{"formula": "elementary step CH3CHC(O)CHC* + O* → CH2CHC(O)CHC* + OH* on Ru(0001)", "xc": "harmonic transition-state theory on r2SCAN+rVV10//rev-vdW-DF2", "remark": "the same calculation in rev-vdW-DF2 missed its lab check on barriers", "log10 of the forward rate coefficient in s⁻¹ per surface site at 200 °C, for unit coverages of the reactants": -2.8, "log10 of the forward rate coefficient in s⁻¹ per surface site at 300 °C, for unit coverages of the reactants": 0.0, "log10 of the forward rate coefficient in s⁻¹ per surface site at 400 °C, for unit coverages of the reactants": 2.0, "log10(k_rev/s⁻¹) at 300 °C, per site at unit coverages": 1.8}
{"formula": "BBr(a) → B(a) + Br(a) dissociation step on the Mo(110) facet", "xc": "harmonic transition-state theory on RPBE//rev-vdW-DF2", "log10 of the forward rate constant in s⁻¹ at 200 °C": 10.2, "log10 of the forward rate constant in s⁻¹ at 300 °C": 10.5, "log10 of the forward rate constant in s⁻¹ at 400 °C": 10.8, "log10(k_rev/s⁻¹) at 300 °C, per site at unit coverages": 4.5}